Calculated properties

## La₂NiRu in P2₁/m
DFT-r2SCAN results
average Bader charge of La: 1.14 e
average Bader charge of Ni: -0.93 e
average Bader charge of Ru: -1.36 e

## Sr3Mg8Zn in R3m
DFT-r2SCAN results
Mg–Mg nearest-neighbor distance: 3.09 Å
nearest-neighbour Mg–Zn distance: 3.15 Å
nearest-neighbour Sr–Mg distance: 3.55 Å

## Y5Re2O12 in C2/m
DFT-r2SCAN results
average Bader charge of Y: 2.25 e
average Bader charge of Re: 2.29 e
average Bader charge of O: -1.32 e

## Hf₂NbRh in P4/mmm
DFT-r2SCAN results
plasma energy: 4.64 eV
root-mean-square Fermi velocity: 4.21 ×10⁵ m/s
interconnect figure of merit ρλ: 10.6 ×10⁻¹⁶ Ω m²
minimum plasma frequency: 3.40 eV
maximum plasma frequency: 5.15 eV
ρλ product along the best axis: 8.88 ×10⁻¹⁶ Ω m²